Computed values

Calculations on orthorhombic Be1 N6 O14 (space group Fdd2) with r2SCAN+rVV10 yield a N–O nearest-neighbor distance of 1.08 Å and a Be–O nearest-neighbor distance of 1.62 Å.
With r2SCAN+rVV10, we obtain for monoclinic Cs2 Mn1 P2 Se6 (space group P21/c) a P–Se nearest-neighbor distance of 2.17 Å, a Mn–Se nearest-neighbor distance of 2.72 Å and a Cs–Se nearest-neighbor distance of 3.68 Å.
Calculations on monoclinic Li2 Ni5 O10 (space group C2/m) with r2SCAN+U yield a Ni–O nearest-neighbor distance of 1.83 Å and a Li–O nearest-neighbor distance of 2.05 Å.
Calculations on YNi2Al (space group P63/mmc) with r²SCAN yield a Ni–Al nearest-neighbor distance of 2.43 Å and an Y–Ni nearest-neighbor distance of 2.77 Å.
With r²SCAN, we obtain for monoclinic Ag1 Ca2 Pt1 (space group P21/m) a Pt–Ag nearest-neighbor distance of 2.80 Å and a Ca–Pt nearest-neighbor distance of 3.03 Å.
With r2SCAN+rVV10, we obtain for orthorhombic Br5 Cs1 Rb2 Sr1 (space group Immm) a Sr–Br nearest-neighbor distance of 2.86 Å, a Rb–Br nearest-neighbor distance of 3.35 Å and a Cs–Br nearest-neighbor distance of 4.03 Å.
Calculations on LaCoS3 (space group Pnma) with r²SCAN yield a Co–S nearest-neighbor distance of 2.23 Å and a La–S nearest-neighbor distance of 2.93 Å.
Calculations on FrK2Sb (space group Fm-3m) with r2SCAN+rVV10 yield a Fr–K nearest-neighbor distance of 3.74 Å and a K–Sb nearest-neighbor distance of 3.74 Å.